Computed values

Calculations on the Ti_Zr defect in monoclinic ZrO2 (P21/c, No. 14) (charge +2, spin 1, about C1 symmetry, nucleus: O with 1 Ti at 2.17 Å, 2 Zr at 2.19 to 2.20 Å and 3 O at 2.38 to 2.48 Å, 2.47 Å from the atom with the most spin) with HSE06 (remark: a lower, rearranged state exists) yield an integrated p spin density inside the atomic PAW sphere of 0.614 electrons.
With HSE06, we obtain for the V_Si–V_N center in beta-Si3N4 (charge +1, spin 1, on the N site with 3 Si at a mean 1.73 Å, about C1 symmetry, nucleus: N with 2 Si at 1.69 to 1.70 Å, with the most spin) an integrated p spin density inside the atomic PAW sphere of 0.518 electrons.
With HSE06, we obtain for the V_N–Fe_Ga center in GaN (charge +2, spin 2, about Cs symmetry, nucleus: N with 3 Ga at 1.92 to 1.96 Å and 1 Fe at 1.93 Å, 1.93 Å from the atom with the most spin) an integrated p spin density inside the atomic PAW sphere of 0.066 electrons.
Calculations on interstitial N in InGaZnO4 (P2/m) (Ga and Zn ordered in rows, charge +1, spin 1, about Cs symmetry, nucleus: O with 1 N at 1.24 Å, 1 Ga at 2.11 Å and 1 In at 2.31 Å, 1.24 Å from the atom with the most spin) with HSE06 (remark: this charge is never the stable one) yield an integrated p spin density inside the atomic PAW sphere of 0.440 electrons.